Simulation summary

At the DFT (r2SCAN) level, La2SiO4 [Pc] shows a crystal density of 5.37 g/cc, an energy above the lowest-energy combination of other phases of 58 meV per atom and a cohesive energy (E_coh) of 6.75 eV atom⁻¹.
According to DFT (r2SCAN), CaNb2S6 [P-1] has a crystal density of 3.31 g/cc, an energy above the lowest-energy combination of other phases of 92 meV per atom and a cohesive energy (E_coh) of 4.91 eV atom⁻¹.
According to r2SCAN+U, SrLa2CoO6 [C2/m] has a crystal density of 6.01 g/cc, an energy above the lowest-energy combination of other phases of 136 meV per atom and an electronic DOS g(EF) of 0.04 per eV per atom.
According to DFT (r2SCAN), BeCN2 [Cmc2_1] has a crystal density of 3.05 g/cc and a cohesive energy (E_coh) of 5.66 eV atom⁻¹.
At the DFT (r2SCAN) level, ZnRu2Ba2Sb4 [P4mm] shows a crystal density of 6.98 g/cc, an energy above the lowest-energy combination of other phases of 74 meV per atom, a cohesive energy (E_coh) of 3.77 eV atom⁻¹ and an electronic DOS g(EF) of 0.23 per eV per atom.
At the r2SCAN+U+rVV10 level, MoCrF7 [P-1] shows a crystal density of 4.18 g/cc.
At the r2SCAN+U level, CoMg2O4 [Imma] shows a crystal density of 4.05 g/cc and an energy above the lowest-energy combination of other phases of 77 meV per atom.
According to r2SCAN+rVV10, Ga2Se [I4_1/amd] has a crystal density of 4.97 g/cc, an energy above the lowest-energy combination of other phases of 130 meV per atom, a cohesive energy (E_coh) of 3.24 eV atom⁻¹ and an electronic DOS g(EF) of 0.13 per eV per atom. In experiments on Ga2Se (phase not stated), the density is 5.02 g/cm³.